Simulation summary

[r²SCAN] InZnZrSc (space group Pmmm, no. 47): average atomic basin volume of scandium from Bader analysis = 12.6 Å^3, average atomic basin volume of zirconium from Bader analysis = 19.0 Å^3, average atomic basin volume of zinc from Bader analysis = 22.1 Å^3, average atomic basin volume of indium from Bader analysis = 27.6 Å^3
[r²SCAN+rVV10] Al2AsSe4 (space group P4/nnc): in-plane (ab) hole effective mass = 1.2 m_0, mh* along c = 4.4 m_0
[r²SCAN] Pd6Ca5Sr (space group Immm, no. 71): ratio of absorption cross-section to particle volume for a small sphere suspended in water at wavelengths of 400 to 700 nm = 37 μm²/μm³, ratio of absorption cross-section to particle volume for a small sphere suspended in water at wavelengths of 700 to 1350 nm = 4.0 μm²/μm³
[HSE06] Mn5GaS8 (space group F-43m): calculated spin-resolved band gap (one channel) = 1.34 eV
[r²SCAN+rVV10] C20H14ClN (space group P-1, no. 2): effective mass of electrons = 9.90 m_0
[r²SCAN] LiNbO3-type TaLiO3: effective mass of conduction electrons within the a–b plane = 2.0 m_0, effective mass of electrons along the crystallographic c axis = 0.87 m_0
[r²SCAN] RuNbTi2 (space group P4/mmm, no. 123): E_form = -0.39 eV per atom
[r²SCAN+rVV10] C14H9BrN2 (space group P2_1, no. 4): minimum carbon–hydrogen bond distance d_min = 1.08 Å, minimum carbon–nitrogen bond distance d_min = 1.31 Å, minimum C–C interatomic distance = 1.37 Å, minimum carbon–bromine bond distance d_min = 1.90 Å
[r²SCAN] InAu4Y5 (space group P4/mmm, no. 123): energy width ΔE of the hyperbolic window = 0.00 eV, mean imaginary part of the interband dielectric function from 800 to 2500 nm = 29
[r²SCAN] LiSbO3 (space group Pnna, no. 52): EFG Vzz (Li) = -0.126 ×10²¹ V/m², Li quadrupolar asymmetry parameter ηQ = 0.03, size of the Li NMR quadrupolar coupling CQ = 0.122 MHz, maximum lithium nuclear quadrupole resonance (NQR) frequency = 0.061 MHz, EFG Vzz (Sb) = -5.56 ×10²¹ V/m², Sb quadrupolar asymmetry parameter ηQ = 0.33
[r²SCAN] Al5Ba5Si (space group P-6m2, no. 187): bare intraband plasma frequency ħω_p = 2.17 eV, minimum unscreened plasma energy over polarizations = 1.91 eV, lowest-energy plasmon = 9.97 eV, solar-weighted absorptance of an optically thick sample = 49 %, VLT (10 nm film) = 28 %, energy width ΔE of the hyperbolic window = 0.00 eV
[r²SCAN] YHfAl4 (space group F-43m): minimum Al–Al interatomic distance = 2.69 Å, minimum hafnium–aluminum bond distance d_min = 3.17 Å, minimum yttrium–aluminum bond distance d_min = 3.17 Å